First-principles data

We ran DFT (r2SCAN) on NiPt3Si (Pmma) and found that its formation energy is -0.41 eV per atom.